Simulation summary

α-cristobalite SiO2(101) with 4.9 single silanols per nm², after replacing 4.9 OH per nm² by Cl (1.63 nm² cell) was studied in r2SCAN+rVV10 (remark: from a provisional projection), where its avg. ICOHP (Si–O back bonds, intact), before modification, surface Si binding 1 added Cl equals -8.98 eV and its ICOHP_avg,after of retained Si–O back bonds for surface Si coordinated by 1 added Cl equals -8.83 eV.